r2SCAN + spin-orbit coupling predicts that holes in Ca2TiO4 (Fddd) has a Seebeck coefficient at 600 K and a carrier concentration of 1e+18 cm⁻³ of 794 μV/K, a Seebeck coefficient at 600 K and a carrier concentration of 1e+19 cm⁻³ of 596 μV/K, a Seebeck coefficient at 600 K and a carrier concentration of 1e+20 cm⁻³ of 398 μV/K and a Seebeck coefficient at 600 K and a carrier concentration of 1e+21 cm⁻³ of 202 μV/K.
HSE06 + spin-orbit coupling predicts that p-type carriers in In(TeO3)Cl (No. 14) has a Seebeck coefficient at 600 K and a carrier concentration of 1e+18 cm⁻³ of 764 μV/K, a Seebeck coefficient at 600 K and a carrier concentration of 1e+19 cm⁻³ of 565 μV/K, a Seebeck coefficient at 600 K and a carrier concentration of 1e+20 cm⁻³ of 368 μV/K and a Seebeck coefficient at 600 K and a carrier concentration of 1e+21 cm⁻³ of 177 μV/K.
HSE06 + spin-orbit coupling gives electrons in KMgCl3 (P4/mbm) a Seebeck coefficient at 600 K and a carrier concentration of 1e+18 cm⁻³ of -464 μV/K, a Seebeck coefficient at 600 K and a carrier concentration of 1e+19 cm⁻³ of -270 μV/K and a Seebeck coefficient at 600 K and a carrier concentration of 1e+20 cm⁻³ of -104 μV/K.
r2SCAN + spin-orbit coupling gives electrons in the conduction band of PrAgPb (No. 186) (remark: The undoped crystal's own electrons and holes change the coefficient by 10 μV/K or more up to 10²¹ per cm³ at 300 K, up to 10²¹ at 600 K and up to 10²¹ at 900 K, and the second set's often at heavier doping and lower temperature too. Those values hang on the overlap, and on giving electrons and holes the same relaxation time. r2SCAN can close a real gap. In the DFT code and without spin-orbit coupling, HSE06 gives these bands no gap) a Seebeck coefficient at 600 K and a carrier concentration of 1e+18 cm⁻³ of -33 μV/K, a Seebeck coefficient at 600 K and a carrier concentration of 1e+19 cm⁻³ of -33 μV/K, a Seebeck coefficient at 600 K and a carrier concentration of 1e+20 cm⁻³ of -37 μV/K and a Seebeck coefficient at 600 K and a carrier concentration of 1e+21 cm⁻³ of -46 μV/K.
HSE06 + spin-orbit coupling predicts that p-type carriers in Ag3TaTe4 (No. 215) has a Seebeck coefficient at 600 K and a carrier concentration of 1e+18 cm⁻³ of 576 μV/K, a Seebeck coefficient at 600 K and a carrier concentration of 1e+19 cm⁻³ of 379 μV/K, a Seebeck coefficient at 600 K and a carrier concentration of 1e+20 cm⁻³ of 198 μV/K and a Seebeck coefficient at 600 K and a carrier concentration of 1e+21 cm⁻³ of 73 μV/K.
HSE06 + spin-orbit coupling gives p-type carriers in wurtzite-derived Zn2PN3 a Seebeck coefficient at 600 K and a carrier concentration of 1e+18 cm⁻³ of 702 μV/K, a Seebeck coefficient at 600 K and a carrier concentration of 1e+19 cm⁻³ of 505 μV/K, a Seebeck coefficient at 600 K and a carrier concentration of 1e+20 cm⁻³ of 314 μV/K and a Seebeck coefficient at 600 K and a carrier concentration of 1e+21 cm⁻³ of 158 μV/K.
r2SCAN + spin-orbit coupling gives p-type carriers in AgAl3As2Te2 (No. 115) (remark: The undoped crystal's own electrons and holes change the coefficient by 10 μV/K or more up to 10¹⁸ per cm³ at 900 K, and the second set's often at heavier doping and lower temperature too. Those values hang on the gap, and on giving electrons and holes the same relaxation time. r2SCAN usually makes a gap too narrow. HSE06 gives these bands a gap of 1.46 eV) a Seebeck coefficient at 600 K and a carrier concentration of 1e+18 cm⁻³ of 715 μV/K, a Seebeck coefficient at 600 K and a carrier concentration of 1e+19 cm⁻³ of 516 μV/K, a Seebeck coefficient at 600 K and a carrier concentration of 1e+20 cm⁻³ of 318 μV/K and a Seebeck coefficient at 600 K and a carrier concentration of 1e+21 cm⁻³ of 118 μV/K.
r2SCAN + spin-orbit coupling gives holes in KCaBe2(BO3)2F (P-31c) a Seebeck coefficient at 600 K and a carrier concentration of 1e+18 cm⁻³ of 807 μV/K, a Seebeck coefficient at 600 K and a carrier concentration of 1e+19 cm⁻³ of 608 μV/K, a Seebeck coefficient at 600 K and a carrier concentration of 1e+20 cm⁻³ of 410 μV/K and a Seebeck coefficient at 600 K and a carrier concentration of 1e+21 cm⁻³ of 210 μV/K.